First-principles data

Within r2SCAN, a neutral C monovacancy (site 1 of 4) in ordered Sn$_{0.5}$Si$_{3}$Ge$_{1.5}$C$_{2}$ (space group Cm, No. 8) (periodic cell with 42 atoms) (remark: doubtful: a label or description may not fit the structure that was computed) is found to have a mean outward displacement of first-shell atoms from the defect site of -0.246 Å.
Within r2SCAN, a neutral V vacancy in Ag3VSe4 (space group P-43m) (32-atom cell) is found to have a mean outward displacement of first-shell atoms from the defect site of 0.652 Å and a largest atomic shift in the host crystal of 0.819 Å.
Within r2SCAN, a neutral Hf monovacancy (next to 12 Al, 1 Hf and 3 Sc) in ScHf$_{3}$Al$_{8}$ (space group P3m1, No. 156) (periodic cell with 36 atoms) is found to have a mean outward displacement of first-shell atoms from the defect site of 0.013 Å and a largest atomic shift in the host crystal of 0.119 Å.
Within r2SCAN, a neutral Ge-on-Sn antisite (next to 2 Ge and 2 Sn) in ordered Sn$_{0.375}$Si$_{0.125}$Ge$_{0.5}$ (space group Amm2, No. 38) (periodic cell with 32 atoms) is found to have a mean outward displacement of first-shell atoms from the defect site of -0.126 Å and a largest atomic shift in the host crystal of 0.138 Å.
Within r2SCAN, a neutral Sb vacancy (site 1 of 3) in Ca2Pd3AgSb4 (space group P-4m2) (30-atom cell) is found to have a mean outward displacement of first-shell atoms from the defect site of 0.054 Å and a largest atomic shift in the host crystal of 0.179 Å.
Within r2SCAN, a neutral Pd monovacancy (site 2 of 5) in ordered Zr$_{0.25}$Ti$_{0.75}$Pd$_{3}$ (space group P4/mmm, No. 123) (periodic cell with 32 atoms) is found to have a mean outward displacement of first-shell atoms from the defect site of -0.044 Å and a largest atomic shift in the host crystal of 0.075 Å.
A neutral Zr-on-Ti antisite (site 3 of 3) in ordered Zr$_{0.5}$Ti$_{0.5}$N (space group P4mm, No. 99) (periodic cell with 48 atoms) was studied in r2SCAN, where its mean outward displacement of first-shell atoms from the defect site equals 0.052 Å and its largest atomic shift in the host crystal equals 0.055 Å.
Within r2SCAN, a neutral Zn monovacancy (site 3 of 4) in Ca$_{3}$LaZn$_{8}$ (space group P3, No. 143) (periodic cell with 36 atoms) is found to have a mean outward displacement of first-shell atoms from the defect site of 0.005 Å and a largest atomic shift in the host crystal of 0.136 Å.